At the DFT (LDA) level, Sr3Ga2O6 (space group I4/mmm) shows a theoretical electronic band gap of 1.33 eV. At the DFT-r2SCAN level, Ir6Zn3AlGa2 (space group Immm) shows a theoretical electronic band gap of 0.00 eV.